At the RPBE level, Cl substituting for Ru at the Σ7 (321)[-111] symmetric tilt grain boundary in CsCl-type RuAl (one solute atom per 1.00 nm²) (remark: not checked against measurements) shows a change in Griffith work of interfacial separation per solute atom (Rice-Wang, negative if embrittling), solute at the energetically preferred site on either fracture surface of -3.67 eV.
At the rev-vdW-DF2 on r2SCAN+rVV10 geometries level, one H2 molecule in non-crystalline SiO₂ of normal mass density from a bond-switching simulation (remark: the same calculation in r2SCAN+rVV10 missed its lab check on average over such films; the glass is a bond-switching model; in some cells what the saddle joins is unconfirmed) shows an energy barrier for permeation from the gas phase to the highest saddle point on the most favourable path through the glass, median across 5 simulation cells of 0.20 eV and a median diffusion activation energy ED (5 cells, maximum along the most favourable pathway through the glass, measured from the most stable site) of 0.35 eV.
According to LAK on r2SCAN geometries, the 96 O atoms in InGaZnO₄ in the amorphous state (defect-free quenched configuration #4) (remark: such values missed their lab check; a learned potential made the glass) has an absolute oxygen-17 quadrupolar coupling C_Q averaged over all oxygen atoms of 3.41 MHz, an average absolute nuclear quadrupole coupling constant (C_Q) of ¹⁷O for the 54 sites with 3-fold metal coordination of 4.28 MHz and an average absolute nuclear quadrupole coupling constant (C_Q) of ¹⁷O for the 42 sites with 4-fold metal coordination of 2.28 MHz.
At the r2SCAN+rVV10 level, the etch step *ReCl + *Cl → ReCl2(g) (the Re is an adatom, and takes Cl from the terrace) on (0001) surface of rhenium carrying 1.0 Cl per nm² on the terrace (surface area of 1.05 nm² per cell) (remark: not checked against measurements; the open-shell product is less sure) shows an overall reaction energy to the desorbed products of 6.16 eV and a desorption energy of the gaseous reaction product of 5.89 eV.
According to r2SCAN-D4//ωB97X-D3(BJ), the gas-phase ion-pair formation e⁻ + BCl2(NH3) → BCl2⁻ + NH3⁺ + e⁻ (remark: not checked against measurements) has a thermodynamic threshold energy at 0 K of 9.94 eV.
According to rev-vdW-DF2, CH₂CH on (131)-oriented C54 TiSi₂ with a mixed Si/Ti terminating layer (crystal axes chosen so that a < b < c) has a net Bader charge of the adsorbate of -1.31 e, a Δφ on adsorption at 1.11 nm² per adsorbate of -0.05 eV and a highest harmonic wavenumber of the adsorbate of 3064 1/cm.
According to PBE0-D3(BJ) on r2SCAN+rVV10 geometries, the reaction Si-H + NH3 → Si-NH2 + H2 of one molecule with one Si-H bond in amorphous SiC:H with a hydrogen content of 42 at.% (simulation cell Si₄₀C₄₄H₆₀) (at one 1.48 Å bond picked as typical, with the attacked Si bonded to 1 H, 1 C and 2 Si, and the leaving H to 1 Si) (remark: barely checked against measurements; the glass is a bond-switching model; probably about 0.2 eV too low, to judge by coupled cluster on molecules; a higher saddle may lie on the way) has a transition-state energy relative to the gas-phase molecule and pristine glass of 2.12 eV and a barrier to reaction from the molecule's energetically most favourable state beside the bond of 2.36 eV.
At the r2SCAN+rVV10 level, monoclinic HfO₂, space group P21/c, doped with indium (12.5% of cation sites) and containing 3.12% compensating oxygen vacancies (relaxed lattice parameters and positions (zero stress), one Hf₂₈In₄O₆₂ SQS, no configurational averaging) (remark: not checked against measurements) shows a theoretical band-gap energy (counting any defect levels) of 4.03 eV.